Simulation summary

PBEsol on HSE06 geometries predicts that palladium incorporated on the aluminum sublattice in corundum (Al$_{2}$O$_{3}$) (charge -2, spin 1/2, about C1 symmetry, nucleus: O with 3 Al at 1.77 to 1.86 Å and 1 Pd at 2.10 Å, 2.1 Å from the atom with the most spin) has an isotropic ¹⁷O HFCC of -14.7 MHz, a ¹⁷O dipolar hyperfine coupling T (A∥ = a$_{iso}$ + 2T) of -6.69 MHz and a spin density integrated over the atom's Voronoi cell of 0.037 electrons.